Computed values

At the r2SCAN level, a Zn dopant on an In site (ZnIn) in cubic Al3As4In (space group P-43m) (atomically ordered alloy) shows a Bader charge of the Zn atom (defect charge -1) of 0.59 e.

At the HSE06 at r2SCAN's lattice level, Li on Ga's site next to Sc on Ga's site in wurtzite GaN (space group P63mc) (charge -2, Cs symmetry, local vibrational mode: the 3rd highest of 9, mostly of atoms other than the defect's Li) (remark: may lie within the host's longitudinal optical band) shows a harmonic wavenumber of 760 cm-1.

According to r2SCAN, an O atom (bonded to 3 Ga; 3.75 Å from the defect) at an O vacancy with one H 2.0 Å away (charge -1; as H on metal; the missing O was bonded to 3 Ga; the metals nearest to the vacant site are Ga at 1.2 Å, Ga at 1.5 Å, Ga at 2.9 Å, Ga at 3.3 Å and Ga at 3.5 Å) in amorphous oxide of Ga and Zn in the atomic ratio 5:1 (remark: such values missed their lab check; a learned potential made the glass; metals trap two of the electrons; includes a lasting rearrangement of the glass) has a quadrupole coupling C_Q of ¹⁷O of 4.48 MHz and a field-gradient asymmetry η of 0.71.

According to ωB97X-D3(BJ), the gas-phase addition OsO4 + CH3OH → OsO3(CH3O)(OH) has an activation entropy at 298 K and 1 bar (from separated reactants, singlet path) of -149.7 J/(mol K) and a zero-point contribution to the activation enthalpy (from separated reactants, singlet path) of -4.1 kJ/mol.